First-principles data

* TiB2 in P6/mmm, No. 191, vacancy-mediated bismuth diffusion, substitutional on the Ti site, paired with V_Ti: PBEsol on r2SCAN geometries (remark: not checked against measurements; may not be converged with the cell's size) vacancy–solute binding energy, positive for attraction 0.83 eV
* Mo2C in Pbcn, Ga migration by the vacancy mechanism, on Mo's site, paired with a vacancy of Mo, axes a < c < b: PBEsol on r2SCAN geometries (remark: not checked against measurements) vacancy–solute binding energy, positive for attraction 0.41 eV